Computed values

hexagonal Mg3RhAl3Si2(10-10) (#189), 5.8 Å thin film by HSE06 (remark: doubtful: it includes the strain energy of another functional's geometry) => surface energy per unit area 1.12 J/m^2
orthorhombic SrS3 (strontium trisulfide) (#41), (100) facet, 13.5 Å thin film by LDA (remark: doubtful: it includes the strain energy of another functional's geometry) => surface energy per unit area 0.39 J/m^2